Calculated properties

We ran DFT-HSE06 on the AlMg$_2$NaS$_4$(100) surface (space group I$\bar{4}$2m) (12.0 Å film) and found that its average nearest-neighbor distance ⟨d$_{NN}$⟩ is 2.351 Å, its z$_{max}$ − z$_{min}$ of the slab's atomic positions is 11.62 Å and its smallest interatomic separation is 2.194 Å.
We ran DFT-r2SCAN on the Co$_5$Fe(101) surface (space group P4/mmm) (14.3 Å film) and found that its average nearest-neighbor distance ⟨d$_{NN}$⟩ is 2.411 Å, its z$_{max}$ − z$_{min}$ of the slab's atomic positions is 13.41 Å and its smallest interatomic separation is 2.262 Å.
We ran DFT-PBEsol on a (110) film of Zr2TaFe (about 9 Å thick, with Mn for the outermost Fe) and found that its average nearest-neighbor distance ⟨d$_{NN}$⟩ is 2.613 Å, its thickness between the outermost atoms is 6.736 Å and its nearest-neighbor distance between a substituted site and the rest of the film is 2.451 Å.
We ran DFT-r2SCAN on the BaCuMnSe$_3$(110) surface (space group Cmcm) (11.4 Å film) and found that its average nearest-neighbor distance ⟨d$_{NN}$⟩ is 2.557 Å, its z$_{max}$ − z$_{min}$ of the slab's atomic positions is 10.81 Å and its smallest interatomic separation is 2.297 Å.
We ran DFT-r2SCAN on the CrIr(100) surface (space group Cmmm) (8.6 Å film) (remark: doubtful) and found that its average nearest-neighbor distance ⟨d$_{NN}$⟩ is 2.539 Å, its z$_{max}$ − z$_{min}$ of the slab's atomic positions is 8.487 Å and its smallest interatomic separation is 2.503 Å.
When a thin (11$\bar{2}$0)-oriented layer of LaSi$_3$Ta (about 9 Å thick (on the ordered crystal's own axes), with Ga for the outermost Si) is calculated with DFT-PBEsol, the average nearest-neighbor distance ⟨d$_{NN}$⟩ is 2.630 Å, the thickness between the outermost atoms is 9.018 Å and the nearest-neighbor distance between a substituted site and the rest of the film is 2.580 Å.
When the Cr$_2$FeSe$_4$(010) surface (space group C2/m) (9.0 Å film) is calculated with DFT-r2SCAN, the average nearest-neighbor distance ⟨d$_{NN}$⟩ is 2.443 Å, the z$_{max}$ − z$_{min}$ of the slab's atomic positions is 7.709 Å and the smallest interatomic separation is 2.403 Å.
When the GeS$_2$Sc$_3$(001) surface (space group Immm) (11.2 Å film) is calculated with DFT-r2SCAN, the average nearest-neighbor distance ⟨d$_{NN}$⟩ is 2.607 Å, the z$_{max}$ − z$_{min}$ of the slab's atomic positions is 9.507 Å and the smallest interatomic separation is 2.549 Å.
We ran DFT-r2SCAN on the ordered Hf$_{0.75}$Zr$_{0.25}$Fe(110) surface (space group P4/mmm) (8.8 Å film) and found that its average nearest-neighbor distance ⟨d$_{NN}$⟩ is 2.691 Å, its z$_{max}$ − z$_{min}$ of the slab's atomic positions is 6.990 Å and its smallest interatomic separation is 2.680 Å.
When the D019 Fe$_3$Ge(10$\bar{1}$0) surface (space group P6$_3$/mmc) (4.4 Å film) is calculated with DFT-PBEsol, the average nearest-neighbor distance ⟨d$_{NN}$⟩ is 2.364 Å, the z$_{max}$ − z$_{min}$ of the slab's atomic positions is 2.902 Å and the smallest interatomic separation is 2.323 Å.
When a thin (10$\bar{1}$0)-oriented layer of Al$_5$CuY$_3$ (about 12 Å thick (on the ordered crystal's own axes), with Lu for the outermost Y) is calculated with DFT-PBEsol, the average nearest-neighbor distance ⟨d$_{NN}$⟩ is 2.725 Å, the thickness between the outermost atoms is 10.55 Å and the nearest-neighbor distance between a substituted site and the rest of the film is 2.705 Å.
When the P$_2$ScTi$_2$Zr(100) surface (space group I4mm) (7.3 Å film) is calculated with DFT-r2SCAN, the average nearest-neighbor distance ⟨d$_{NN}$⟩ is 2.615 Å, the z$_{max}$ − z$_{min}$ of the slab's atomic positions is 5.874 Å and the smallest interatomic separation is 2.557 Å.
We ran DFT-r2SCAN on the Al$_2$Ti$_3$W$_3$(10$\bar{1}$0) surface (space group R32) (8.2 Å film) and found that its average nearest-neighbor distance ⟨d$_{NN}$⟩ is 2.569 Å, its z$_{max}$ − z$_{min}$ of the slab's atomic positions is 6.809 Å and its smallest interatomic separation is 2.497 Å.
When a thin (110)-oriented layer of AlCuPt (about 8 Å thick, with Ag for the outermost Cu) is calculated with DFT-PBEsol, the average nearest-neighbor distance ⟨d$_{NN}$⟩ is 2.501 Å, the thickness between the outermost atoms is 7.528 Å and the nearest-neighbor distance between a substituted site and the rest of the film is 2.673 Å.
When the LaN$_2$(110) surface (space group Fm$\bar{3}$m) (8.1 Å film) is calculated with DFT-r2SCAN, the average nearest-neighbor distance ⟨d$_{NN}$⟩ is 1.938 Å and the z$_{max}$ − z$_{min}$ of the slab's atomic positions is 5.974 Å.
We ran HSE06+D3 on a sheet of In2Te5 (space group C2/m) (2 layers) and found that its average nearest-neighbor distance ⟨d$_{NN}$⟩ is 2.802 Å, its thickness between the outermost atoms is 10.93 Å and its average interlayer distance d is 6.893 Å.
We ran DFT-PBEsol on the Cr$_2$FeS$_4$(010) surface (space group C2/m) (7.8 Å film) (remark: doubtful) and found that its average nearest-neighbor distance ⟨d$_{NN}$⟩ is 2.172 Å, its z$_{max}$ − z$_{min}$ of the slab's atomic positions is 6.853 Å and its smallest interatomic separation is 2.074 Å.
We ran DFT-PBEsol on the ordered In$_{0.5}$Al$_{0.5}$Se(010) surface (space group Cc) (13.0 Å film) and found that its average nearest-neighbor distance ⟨d$_{NN}$⟩ is 2.480 Å, its z$_{max}$ − z$_{min}$ of the slab's atomic positions is 11.73 Å and its smallest interatomic separation is 2.301 Å.
When the AgMgY$_2$(110) surface (space group P4/mmm) (5.2 Å film) is calculated with DFT-r2SCAN, the average nearest-neighbor distance ⟨d$_{NN}$⟩ is 3.013 Å, the z$_{max}$ − z$_{min}$ of the slab's atomic positions is 2.943 Å and the smallest interatomic separation is 2.928 Å.
We ran DFT-HSE06 on the (100) surface of BeZnSe2 (space group Pmn21) (9.5 Å film) and found that its average nearest-neighbor distance ⟨d$_{NN}$⟩ is 2.252 Å, its z$_{max}$ − z$_{min}$ of the slab's atomic positions is 8.150 Å and its smallest interatomic separation is 2.152 Å.
We ran DFT-PBEsol on the GePt$_2$Si$_2$(010) surface (space group P2$_1$/m) (5.4 Å film) and found that its average nearest-neighbor distance ⟨d$_{NN}$⟩ is 2.356 Å, its z$_{max}$ − z$_{min}$ of the slab's atomic positions is 3.682 Å and its smallest interatomic separation is 2.325 Å.
When the Au$_6$InSc$_2$(100) surface (space group C2/m) (8.7 Å film) is calculated with DFT-r2SCAN, the average nearest-neighbor distance ⟨d$_{NN}$⟩ is 2.751 Å, the z$_{max}$ − z$_{min}$ of the slab's atomic positions is 7.581 Å and the smallest interatomic separation is 2.671 Å.
When a thin (010)-oriented layer of Ba$_5$In$_2$Zn (about 7 Å thick (on the ordered crystal's own axes), with Sr for the outermost Ba) is calculated with DFT-PBEsol, the average nearest-neighbor distance ⟨d$_{NN}$⟩ is 3.435 Å, the thickness between the outermost atoms is 6.013 Å and the nearest-neighbor distance between a substituted site and the rest of the film is 3.346 Å.
We ran DFT-r2SCAN on the (001) surface of Rh5CuAl6 (space group Immm) (12.8 Å film) and found that its average nearest-neighbor distance ⟨d$_{NN}$⟩ is 2.524 Å, its z$_{max}$ − z$_{min}$ of the slab's atomic positions is 10.82 Å and its smallest interatomic separation is 2.450 Å.